Calculated properties

Q: What does r2SCAN+rVV10 give for a 5-layer stack of WS2 in AbA CaC BcB AbA BaB stacking (stacking sequence read from the bottom up, capital letters denote anions) (remark: not checked against measurements)?
A: The mean electrostatic potential at layer 2's atoms minus layer 1's (from the bottom) is 61.0 mV, the electron transfer upward from layer 1 to layer 2 is -1.72 ×10¹² cm⁻², the mean electrostatic potential at layer 3's atoms minus layer 2's (from the bottom) is 55.6 mV, the electron transfer upward from layer 2 to layer 3 is -1.70 ×10¹² cm⁻², the mean electrostatic potential at layer 4's atoms minus layer 3's (from the bottom) is 54.5 mV and the electron transfer upward from layer 3 to layer 4 is -1.68 ×10¹² cm⁻².

Q: What does DFT-LDA give for a 3-monolayer-thick MoS₂ film stacked AbA/BcB/CbC from bottom to top (stacking sequence read from the bottom up, capital letters denote anions) (remark: not checked against measurements)?
A: The mean electrostatic potential at layer 2's atoms minus layer 1's (from the bottom) is -68.8 mV and the mean electrostatic potential at layer 3's atoms minus layer 2's (from the bottom) is -15.5 mV.

Q: What does rev-vdW-DF2 give for multilayer WSe₂ (layers: 5, stacking: AbA CaC AcA CbC BcB) (stacking sequence read from the bottom up, capital letters denote anions) (remark: not checked against measurements)?
A: The mean electrostatic potential at layer 2's atoms minus layer 1's (from the bottom) is 61.1 mV, the mean electrostatic potential at layer 3's atoms minus layer 2's (from the bottom) is 0.1 mV, the mean electrostatic potential at layer 4's atoms minus layer 3's (from the bottom) is -51.7 mV and the mean electrostatic potential at layer 5's atoms minus layer 4's (from the bottom) is -10.8 mV.

Q: What does rev-vdW-DF2 with spin-orbit coupling give for a 4-layer stack of BN in Ab Bc Ab Ba stacking (stacking sequence read from the bottom up, capital letters denote anions) (remark: not checked against measurements)?
A: The mean electrostatic potential at layer 2's atoms minus layer 1's (from the bottom) is 156.8 mV, the mean electrostatic potential at layer 3's atoms minus layer 2's (from the bottom) is -132.0 mV and the mean electrostatic potential at layer 4's atoms minus layer 3's (from the bottom) is -30.6 mV.

Task: estimate the rev-vdW-DF2 with spin-orbit coupling result for a 4-layer stack of InSe in AbbA BccB AbbA BccB stacking (stacking sequence read from the bottom up, capital letters denote anions) (remark: not checked against measurements).
Answer: mean electrostatic potential at layer 2's atoms minus layer 1's (from the bottom) 10.2 mV, mean electrostatic potential at layer 3's atoms minus layer 2's (from the bottom) 12.7 mV and mean electrostatic potential at layer 4's atoms minus layer 3's (from the bottom) -30.7 mV